TiFeP in Pnma, (001) surface, 6.7 Å film / PBEsol / density of states within about 0.2 eV of the Fermi energy: 0.953 states/eV per atom / spin polarization ratio near the Fermi energy: -21.63 % / largest local magnetic moment (spin contribution): 1.554 μB
cubic Rh<sub>2</sub>MgSi in Fm-3m / LDA (VWN) / density of states within about 0.2 eV of the Fermi energy: 0.358 states/eV per atom / Fermi velocity averaged over the Fermi surface: 4.313 10⁵ m/s
monoclinic PdHf<sub>2</sub>Si<sub>2</sub>(010) surface in C2/m, 7.8 Å film / PBEsol / density of states within about 0.2 eV of the Fermi energy: 0.677 states/eV per atom
ScAu2Si in Cmcm, (001) surface, 13.9 Å film / PBEsol / density of states within about 0.2 eV of the Fermi energy: 0.487 states/eV per atom
LaNiRuGe2 in I-4m2 / r²SCAN / density of states within about 0.2 eV of the Fermi energy: 0.522 states/eV per atom
tetragonal Cu<sub>5</sub>Ni<sub>4</sub>(100) surface in I4/mmm, 11.2 Å film / r2SCAN+rVV10 / density of states within about 0.2 eV of the Fermi energy: 0.670 states/eV per atom / spin polarization ratio near the Fermi energy: -45.72 % / largest local magnetic moment (spin contribution): 0.890 μB
Ca5Mg in P4/mmm, (110) surface, 11.1 Å film / HSE06 (remark: doubtful) / density of states within about 0.2 eV of the Fermi energy: 0.779 states/eV per atom
ZrRhAu in I4mm, (110) surface, 12.1 Å film / r2SCAN+SOC / density of states within about 0.2 eV of the Fermi energy: 0.561 states/eV per atom
tetragonal Al<sub>3</sub>V<sub>2</sub> in P4/m / r²SCAN / density of states within about 0.2 eV of the Fermi energy: 0.632 states/eV per atom
LaMn2SiN in Cmcm, (100) surface, 7.6 Å film / r²SCAN (remark: not the ground state) / density of states within about 0.2 eV of the Fermi energy: 0.504 states/eV per atom / spin polarization ratio near the Fermi energy: -20.00 % / largest local magnetic moment (spin contribution): 3.069 μB
hexagonal PtIrTi in P6<sub>3</sub>/mmc / LDA / density of states within about 0.2 eV of the Fermi energy: 0.640 states/eV per atom
tetragonal In<sub>4</sub>CuAu(101) surface in P4/mmm, 7.4 Å film / r2SCAN+D4 (remark: doubtful) / density of states within about 0.2 eV of the Fermi energy: 0.467 states/eV per atom
orthorhombic InSc<sub>2</sub>N in Cmcm / BLYP / density of states within about 0.2 eV of the Fermi energy: 0.711 states/eV per atom
tetragonal AlPrGe(110) surface in I4<sub>1</sub>md, 4.4 Å film / PBEsol (remark: doubtful) / density of states within about 0.2 eV of the Fermi energy: 2.691 states/eV per atom
tetragonal NiPtW(110) surface in I4mm, 9.6 Å film / r²SCAN / density of states within about 0.2 eV of the Fermi energy: 0.889 states/eV per atom
In3Se4 in R-3m, sheet, 1 layer / r2SCAN+D3(BJ)-ATM+SOC / density of states within about 0.2 eV of the Fermi energy: 0.163 states/eV per atom